AuCu3-type YbSn<sub>3</sub>(111) slab, 8.0 Å thin film by r2SCAN+D3(BJ) => density of states N(E) averaged over approximately E<sub>F</sub> ± 0.2 eV 0.544 states/eV per atom
AgSnMnTe3, (001) film, about 9 Å thick (on the ordered crystal's own axes) by DFT (PBEsol) => density of states N(E) averaged over approximately E<sub>F</sub> ± 0.2 eV 0.237 states/eV per atom, DOS spin polarization near E<sub>F</sub> 87.49 %, maximum local spin moment 3.866 Bohr magnetons
Co<sub>5</sub>CuGa<sub>4</sub>(110) slab (space group P4/mmm), 8.0 Å thin film by r2SCAN+rVV10 => density of states N(E) averaged over approximately E<sub>F</sub> ± 0.2 eV 0.501 states/eV per atom, DOS spin polarization near E<sub>F</sub> -21.63 %, maximum local spin moment 1.851 Bohr magnetons
NbNi<sub>3</sub>(0001) slab (space group P6<sub>3</sub>/mmc), 8.5 Å thin film by DFT-LDA => density of states N(E) averaged over approximately E<sub>F</sub> ± 0.2 eV 0.702 states/eV per atom
Ni<sub>3</sub>Cu<sub>4</sub>(100) slab (space group C2/m), 5.4 Å thin film by r2SCAN meta-GGA => density of states N(E) averaged over approximately E<sub>F</sub> ± 0.2 eV 0.744 states/eV per atom, DOS spin polarization near E<sub>F</sub> -51.61 %, maximum local spin moment 0.774 Bohr magnetons
NbPt<sub>2</sub>Pd<sub>6</sub> (space group C2/m) by HSE06 hybrid DFT => density of states N(E) averaged over approximately E<sub>F</sub> ± 0.2 eV 0.523 states/eV per atom
ordered Mg<sub>2</sub>In<sub>2.5</sub>Ga<sub>0.5</sub>(001) slab (space group P-1), 13.5 Å thin film by HSE06 hybrid DFT (remark: doubtful) => density of states N(E) averaged over approximately E<sub>F</sub> ± 0.2 eV 0.316 states/eV per atom
Ir<sub>3</sub>Ga<sub>2</sub>Al(110) slab (space group P4/mmm), 8.5 Å thin film by optB88-vdW (remark: doubtful) => density of states N(E) averaged over approximately E<sub>F</sub> ± 0.2 eV 0.458 states/eV per atom
ScPd7Ge2 (space group I4/mmm), (100) surface, 6.0 Å film by r2SCAN meta-GGA => density of states N(E) averaged over approximately E<sub>F</sub> ± 0.2 eV 0.381 states/eV per atom
PdAgSn<sub>2</sub>, (11-20) film, thickness of about 10 Å, with substitution of the outermost Sn by Bi by DFT (PBEsol) => density of states N(E) averaged over approximately E<sub>F</sub> ± 0.2 eV 0.418 states/eV per atom
WFePt<sub>2</sub>(100) slab (space group I4/mmm), 7.5 Å thin film by r2SCAN meta-GGA => density of states N(E) averaged over approximately E<sub>F</sub> ± 0.2 eV 0.609 states/eV per atom, DOS spin polarization near E<sub>F</sub> -24.95 %, maximum local spin moment 3.010 Bohr magnetons
Sr<sub>3</sub>Zn<sub>2</sub>Sn<sub>4</sub> (space group C2/m) by BEEF-vdW => density of states N(E) averaged over approximately E<sub>F</sub> ± 0.2 eV 0.251 states/eV per atom
CaRhPtGa<sub>2</sub> (space group P4/nmm) by vdW-DF-cx (remark: doubtful) => density of states N(E) averaged over approximately E<sub>F</sub> ± 0.2 eV 0.359 states/eV per atom
ordered Mg<sub>0.6</sub>Zn<sub>0.4</sub> (space group Immm) by DFT-LDA => density of states N(E) averaged over approximately E<sub>F</sub> ± 0.2 eV 0.308 states/eV per atom, Voigt–Reuss–Hill shear modulus 30.91 GPa, Hill-averaged Young's modulus 78.23 GPa, Hill-averaged Poisson ratio 0.266, polycrystalline longitudinal sound velocity 5.091 km/s, transverse acoustic velocity v<sub>T</sub> in polycrystalline form 2.877 km/s
Cu2MoCl6 (space group R3) by r2SCAN+D3(BJ) => density of states N(E) averaged over approximately E<sub>F</sub> ± 0.2 eV 0.539 states/eV per atom, DOS spin polarization near E<sub>F</sub> 99.99 %, maximum local spin moment 1.796 Bohr magnetons
LuAgSn (space group P63mc) by HISS => density of states N(E) averaged over approximately E<sub>F</sub> ± 0.2 eV 0.106 states/eV per atom
Sr<sub>3</sub>Ca<sub>4</sub>Zn (space group P4/mmm) by r2SCAN+D3(BJ) => density of states N(E) averaged over approximately E<sub>F</sub> ± 0.2 eV 1.146 states/eV per atom
Au<sub>4</sub>Cu<sub>2</sub>Zn<sub>3</sub>(001) slab (space group C2/m), 5.9 Å thin film by HSE06 hybrid DFT (remark: doubtful: the k-mesh, or the interpolation on it, may be too coarse) => density of states N(E) averaged over approximately E<sub>F</sub> ± 0.2 eV 0.273 states/eV per atom
NbPdSi(110) slab (space group Pnma), 9.7 Å thin film by r2SCAN+rVV10 => density of states N(E) averaged over approximately E<sub>F</sub> ± 0.2 eV 0.610 states/eV per atom
Mg<sub>3</sub>RhCu<sub>2</sub>, (110) film, thickness of about 9 Å, with substitution of the outermost Mg by Zn by r2SCAN meta-GGA (remark: doubtful) => density of states N(E) averaged over approximately E<sub>F</sub> ± 0.2 eV 0.493 states/eV per atom
WRu<sub>3</sub>Si<sub>2</sub> (space group P4/mmm) by DFT (PBEsol) => density of states N(E) averaged over approximately E<sub>F</sub> ± 0.2 eV 0.378 states/eV per atom
Co<sub>2</sub>Pt(100) slab (space group Pnma), 7.7 Å thin film by DFT-LDA => density of states N(E) averaged over approximately E<sub>F</sub> ± 0.2 eV 1.183 states/eV per atom, DOS spin polarization near E<sub>F</sub> -59.77 %, maximum local spin moment 1.932 Bohr magnetons
Mg4IrPtIn2 (space group P-6m2) by HSE06 hybrid DFT => density of states N(E) averaged over approximately E<sub>F</sub> ± 0.2 eV 0.431 states/eV per atom
Ba<sub>2</sub>In(100) slab (space group Pnma), 15.7 Å thin film by DFT (PBEsol) => density of states N(E) averaged over approximately E<sub>F</sub> ± 0.2 eV 1.268 states/eV per atom